First-principles data

According to r2SCAN meta-GGA, the (110) Mg₂Pd₂In₃ surface (space group C2/m, monoclinic) (7.8 Å thick film) (remark: doubtful: the cells may differ in a second way, such as a distortion that only some of them made, so their differences needn't come from the stated change) has a vacuum work function of 3.8 eV.

According to AM05, Se substituting for N (site 1 of 3) in BaHfWN4 (space group P21/m) (1 in 16) has a calculated largest energy gap near the Fermi level of 1.162 eV and a calculated E_LUMO − E_HOMO of 0.117 eV.

At the GW (G₀W₀@r²SCAN) level, a Ca-for-Te substitution (6-fold site) in β-As₂Te₃ (1 in every 21 substituted) shows a calculated largest energy gap near the Fermi level of 0.715 eV and a calculated E_LUMO − E_HOMO of 0.715 eV. As measured, undoped As2Te3 (amorphous) has an optical gap of 0.82 eV (298 K, Tauc gap).

According to HSE06 hybrid DFT, In15PdSb16 (space group I-43m) (remark: doubtful) has a largest on-site spin moment of 0.480 Bohr magnetons.

At the DFT-LDA level, the (100) Ir₂Co surface (space group C2/m, monoclinic) (9.3 Å thick film) shows a magnetic moment of 0.6 μ_B/atom.

At the r2SCAN meta-GGA level, neutral N at an interstitial site in TaPt₄ (space group C2/m, monoclinic) (30 atoms per supercell) shows a largest displacement of a host atom of 0.179 Å.

According to r²SCAN+D4, Bi substituting for Te (next to 4 Cd) in Cd2Zn2SeTe3 (space group P-4m2) (1 in 12) (remark: doubtful) has a total spin moment per cell of 0.333 Bohr magnetons and a largest on-site spin moment of 0.103 Bohr magnetons.

According to MVS, La₂IrGe₃ (space group P6/mmm, hexagonal) has a mean density of states in a window of roughly ±0.4 eV centred on E_F of 0.392 states/eV per atom.

At the DFT (PBEsol) level, the (11-20) surface of CdZn3Se2Te2 (space group P3m1) (6.3 Å film) shows a calculated energy band gap of 2.0 eV.

According to PET-OMat-S (machine-learned potential), the (100) YMoO₃ surface (space group Pnma, orthorhombic) (5.9 Å thick film) (remark: not the ground state) has a specific surface energy of 1.5 J m⁻².

At the MS1 level, Zr₄C₃ (space group Cmmm, orthorhombic) shows a mean density of states in a window of roughly ±0.4 eV centred on E_F of 0.388 states/eV per atom.

At the HSEsol level, the (010) WAg surface (space group Cmme, orthorhombic) (8.9 Å thick film) shows a vacuum work function of 4.7 eV.

At the mTASK level, a Lu-for-Mo substitution in MgMoN₂ (space group P6₃/mmc, hexagonal) (1 in every 8 substituted) (remark: doubtful) shows a total spin moment per cell of 0.460 Bohr magnetons and a largest on-site spin moment of 0.121 Bohr magnetons.

According to TASK, NiSiP₂ (space group P3m1, trigonal) has a calculated energy band gap of 0.0 eV.

At the TM level, La₂SnPbO₂ (space group P4mm, tetragonal) shows a mixing enthalpy with respect to P4/nmm LaSnO and P4/nmm LaPbO of 3.172 meV per atom.

At the PET-MAD-S 1.6 (machine-learned potential) level, Fr₂MgSe₂ (space group Ibam, orthorhombic) shows a volume of 39 Å³ per atom.

According to HSEsol, GaAl₅N₆ (space group P3m1, trigonal) has a calculated largest energy gap near the Fermi level of 4.827 eV and a calculated E_LUMO − E_HOMO of 4.827 eV.

At the DFT (PBEsol) level, a Cl-for-Te substitution (site 2 of 5) in Pb₈Sn₂Se₅Te₅ (space group P1, triclinic) (1 in every 10 substituted) shows a lattice parameter along the a axis of 4.431 Å, a cell length b of 7.592 Å, a cell length c of 18.18 Å, a mean dopant–neighbour distance over the 6 closest atoms of 3.230 Å and a relative variation of the volume per atom of -0.308 %.

According to r2SCAN meta-GGA, Rh substituting for Zr in monoclinic ZrO2 (space group P21/c) (1 in 8) has a total spin moment per cell of 0.998 Bohr magnetons and a largest on-site spin moment of 0.636 Bohr magnetons.

At the r2SCAN meta-GGA level, an Al-for-Mg substitution (next to 6 Mg and 8 Zn) in Mg₅PtZn₄ (space group P4/mmm, tetragonal) (1 in every 20 substituted) shows a substitutional energy of 0.2 eV.

According to HSE06 hybrid DFT, the (100) surface of Pd3Zn2O8 (space group C2/m) (9.4 Å film) has an electron affinity (EA) of 4.8 eV.

According to HISS, the (112̄0) lithium niobate-type MgTiO₃ surface (7.6 Å thick film) has a calculated energy band gap of 5.6 eV. Experimentally, bulk MgTiO3 (geikielite, R-3) has a band gap of 3.7 eV.

According to PBEsol+D3, Cu₂SnSeTe₂ (space group Cmc2₁, orthorhombic) has a volume of 25 Å³ per atom.

According to DFT (PBEsol), a Bi-for-W substitution (15-fold site) in W₅Si₃ (space group C2/c, monoclinic) (1 in every 20 substituted) has a mean density of states in a window of roughly ±0.4 eV centred on E_F of 0.564 states/eV per atom.

At the r²SCAN+rVV10 level, SrCoRuGe₂ (space group I4̄m2, tetragonal) shows a mean density of states in a window of roughly ±0.4 eV centred on E_F of 0.496 states/eV per atom.

According to r2SCAN meta-GGA, D03 Ta₃W has a lattice parameter along the a axis of 6.526 Å, a density of 17.36 g/cc, a mean nearest-neighbour distance of 2.826 Å and a shortest interatomic contact of 2.826 Å.

According to HISS, LiNbIrAl (space group F4̄3m, cubic) has a calculated minimum direct band gap of 1.897 eV.

At the HSE06 hybrid DFT level, KCdBiCl₆ (space group P312, trigonal) shows a calculated minimum direct band gap of 4.997 eV.

At the r2SCAN meta-GGA level, the (110) surface of Fe2Co2Ni (space group I4mm) (3.5 Å film) shows a vacuum work function of 4.4 eV.

According to HSE06 hybrid DFT, the (112̄0) NiAgCu₂ surface (space group R3m, rhombohedral) (3.9 Å thick film) (remark: doubtful) has a vacuum work function of 4.2 eV.

According to HSE06 hybrid DFT, As substituting for S (next to 1 Nb and 2 Ta) in TaNb2WS8 (space group Pmm2) (1 in 16) (remark: doubtful: it includes the strain energy of another functional's geometry) has a substitutional energy of 2.3 eV.

At the r2SCAN meta-GGA level, neutral antisite Ti on the Sr sublattice (site 2 of 4) in Ba₃Sr₅Ti₈O₂₄ (space group P4/mmm, tetragonal) (40 atoms per supercell) (remark: doubtful: the cell's symmetry or starting geometry may have kept it from a lower structure) shows a calculated largest energy gap near the Fermi level of 1.907 eV and a calculated E_LUMO − E_HOMO of 0.103 eV.